crystal  space group  case  functional  remark  axial component of the ⁴⁷Ti hyperfine tensor, (A∥ − a_iso)/2 [MHz]
rutile titania  #136  molybdenum atom occupying a titanium lattice site, charge -1, spin 3/2, about D2h symmetry, nucleus: Ti with 6 O at 1.92 to 2.00 Å, 3.56 Å from the atom with the most spin, mean of 4 alike  DD-PBE0 on HSE06 geometries  hardly checked against measurements for such a metal; the orbital term is left out, and may be large  -0.28
baddeleyite-type hafnium dioxide  -  titanium–indium complex (Ti_Hf–In_Hf), charge 0, spin 1/2, about C1 symmetry, nucleus: Ti with 7 O at 1.89 to 2.27 Å, part of the defect, 2.05 Å from the atom with the most spin  r²SCAN on HSE06 geometries  transition-metal guests' couplings missed their lab check; a lower, rearranged state exists; the orbital term is left out, and may be large; in a test radical the isotropic part was over 25% off the all-electron value  -0.26
monoclinic gallia  -  titanium–fluorine complex (Ti_Ga–F_O), charge +1, spin 1/2, on the O site with 3 Ga at a mean 1.91 Å and the Ga site with 6 O at a mean 2.00 Å, about C1 symmetry, nucleus: Ti with 5 O at 1.95 to 2.14 Å and 1 F at 2.14 Å, part of the defect and with the most spin  HSE06  transition-metal guests' couplings missed their lab check; the orbital term is left out, and may be large  17.8
antiferrodistortive strontium titanium oxide  -  molybdenum atom occupying a titanium lattice site, charge 0, spin 1, about C4h symmetry, nucleus: Ti with 6 O at 1.88 to 1.99 Å, 3.9 Å from the atom with the most spin, mean of 2 alike  HSE06  hardly checked against measurements for such a metal; some of the distortion may be the host's own; the orbital term is left out, and may be large  -0.25
wurtzite AlN  P63mc  Ti on Al's site next to interstitial H, charge -1, spin 1/2, about Cs symmetry, nucleus: Ti with 1 H at 1.73 Å and 4 N at 1.99 to 2.13 Å, part of the defect and with the most spin  r²SCAN on HSE06 geometries  transition-metal guests' couplings missed their lab check; the orbital term is left out, and may be large; in a test radical the isotropic part was over 25% off the all-electron value  -12.6
4H-carborundum  #186  titanium–chlorine complex (Ti_Si–Cl_C), 4H polytype, charge -1, spin 1, on the quasi-cubic site of C and the quasi-cubic site of Si, about Cs symmetry, nucleus: Ti with 4 C at 2.05 to 2.47 Å and 1 Cl at 2.37 Å, part of the defect and with the most spin  HSE06  transition-metal guests' couplings missed their lab check; the orbital term is left out, and may be large  -4.80
zircon-type hafnium orthosilicate  -  vacancy–titanium complex (V_O–Ti_Hf), charge +1, spin 1/2, about Cs symmetry, nucleus: Ti with 7 O at 2.02 to 2.50 Å, part of the defect and with the most spin  HSE06  transition-metal guests' couplings missed their lab check; the orbital term is left out, and may be large  16.9